Simulation summary

We ran r2SCAN-D4//ωB97X-D3(BJ) on the gas-phase dissociative electron attachment e⁻ + PtCp2 → PtCp + Cp⁻ (remark: not checked against measurements) and found that its thermodynamic threshold (T = 0 K) is 1.57 eV.

We ran LDA on perovskite CaTiO3 with 2 Bi for Ca and 1 Ca vacancy in 8 formula units (lowest arrangement found, stress-free, space group Pm, pseudocubic axes a ≤ b ≤ c) (remark: not checked against measurements; the perovskite cell's tilts and polarity may come from its cation order; includes local shifts around the defects) and found that its average polar displacement of Ti along a is 0.000 angstrom, its mean polar displacement Δ_Ti along b is 0.008 angstrom and its average polar displacement of Ti along c is 0.062 angstrom.

When Ti-site Bi in anatase (titanium(IV) oxide) (net spin 1 μB at charge 0 and 0 μB at charge -1) is calculated with HISS (remark: one charge is never the lowest (negative U)), the generalized coordinate change ΔQ, charge states 0/-1 is 1.54 amu^½ Å and the peak atomic displacement for the 0/-1 charge-state pair is 0.12 angstrom.

We ran HSE06 on r2SCAN geometries on MgZnO2 (Pmc21) with Mo on 6.25% of the Mg sites (1.3×10²¹ cm⁻³) (ordered alloy, periodic array of neutral dopants, at the undoped r2SCAN lattice, site symmetry 1, no spin-orbit coupling) (remark: not checked against measurements; another form is close in energy, and other methods may prefer it; unreliable, as the coarse k-mesh may polarize the carriers falsely) and found that its VB edge exchange splitting (minority spin minus majority spin) is 0.024 eV and its CBM exchange splitting ΔEex (minority − majority) is -0.003 eV.